DFT results

Compound & Space group & System & Method & Remark & Result \\
\hline
ordered Hg0.2Cd0.8O & #12 & conduction-band electrons & r²SCAN + SOC & The undoped crystal's own electrons and holes change the coefficient by 10 μV/K or more up to 10²⁰ per cm³ at 300 K, up to 10²⁰ at 600 K and up to 10²⁰ at 900 K, and the second set's often at heavier doping and lower temperature too. Those values, of which some even have their sign reversed, hang on the overlap, and on giving electrons and holes the same relaxation time. r2SCAN can close a real gap & 600 K Seebeck coefficient when doped to 1e+18 carriers per cubic centimeter 30 uV/K; 600 K Seebeck coefficient when doped to 1e+19 carriers per cubic centimeter 27 uV/K; 600 K Seebeck coefficient when doped to 1e+20 carriers per cubic centimeter 1 uV/K \\
Ba1 O5 Ti2 & #12 & hole carriers & HSE06 + SOC & - & 600 K Seebeck coefficient when doped to 1e+18 carriers per cubic centimeter 712 uV/K; 600 K Seebeck coefficient when doped to 1e+19 carriers per cubic centimeter 513 uV/K; 600 K Seebeck coefficient when doped to 1e+20 carriers per cubic centimeter 314 uV/K; 600 K Seebeck coefficient when doped to 1e+21 carriers per cubic centimeter 116 uV/K \\
Tm(HCO2)3 & #160 & conduction-band electrons & DFT-HSE06 & - & 600 K Seebeck coefficient when doped to 1e+18 carriers per cubic centimeter -670 uV/K; 600 K Seebeck coefficient when doped to 1e+19 carriers per cubic centimeter -472 uV/K; 600 K Seebeck coefficient when doped to 1e+20 carriers per cubic centimeter -278 uV/K; 600 K Seebeck coefficient when doped to 1e+21 carriers per cubic centimeter -110 uV/K \\
Ba1 O6 W1 Zr1 & #163 & hole carriers & r²SCAN + SOC & - & 600 K Seebeck coefficient when doped to 1e+18 carriers per cubic centimeter 680 uV/K; 600 K Seebeck coefficient when doped to 1e+19 carriers per cubic centimeter 482 uV/K; 600 K Seebeck coefficient when doped to 1e+20 carriers per cubic centimeter 292 uV/K; 600 K Seebeck coefficient when doped to 1e+21 carriers per cubic centimeter 138 uV/K \\